tungsten chromium boride W3CrB8 (space group P3m1)
functional: SevenNet-l3i5 (machine-learned potential)
lowest q = 0 optical phonon frequency ν_opt (minus sign if imaginary): 63.95 cm-1

magnesium copper zinc oxide MgCuZnO3 (space group P3m1)
functional: PBEsol
density of states N(E) averaged over approximately EF ± 0.2 eV: 0.528 states/eV per atom
DOS spin polarization near EF: -35.62 %
GH: 34.19 GPa
modulus of elasticity (Hill average): 94.70 GPa
elastic constant C11: 211.0 GPa
elastic constant C12: 118.3 GPa

MgHgSeTe (space group Pmm2), on the lattice of MgMnSeTe
functional: PBE0
calculated Eg: 1.9 eV

NiAl2B6 (space group R-3m)
functional: PBEsol
V/N: 8 Å^3/atom

AgNaB2S4 (space group I422)
functional: PBEsol
V/N: 16 Å^3/atom

ordered Sr0.75Ca0.25Si2 (space group R32)
functional: RPBE
V/N: 24 Å^3/atom

IrCuAl2 intermetallic (space group Cmme), (010) in-plane biaxial strain of +2.4%
functional: PBE
density of states N(E) averaged over approximately EF ± 0.2 eV: 0.095 states/eV per atom

hafnium platinum chloride HfPtCl6 (space group P312), at p = 3 GPa
functional: PBE+D3(BJ)
a-axis length: 5.932 Å
lattice parameter c: 5.538 Å
mass density: 5.769 g/cc
mean nearest-neighbor separation: 2.454 Å

cobalt zinc iron oxide Co3ZnFe8O16 (space group P-4m2)
functional: PBE+U
magnetization M: 1.1 μB per atom

CuZr intermetallic (space group R-3m)
functional: PBEsol
E_f: 0.2 eV/atom

TaZnNdSrO6 (space group F-43m)
functional: SevenNet-l3i5 (machine-learned potential)
remark: not the ground state
E_f: -2.7 eV/atom

Mg5PbS3Se3 (space group Cm), at p = 4 GPa
functional: MS2
V/N: 24 Å^3/atom